FeCo8 (I4/mmm) | r2SCAN | shear modulus 108 GPa | Young's modulus 275 GPa
InGeS3 (P-31m) | r2SCAN | shear modulus 14 GPa | Young's modulus 35 GPa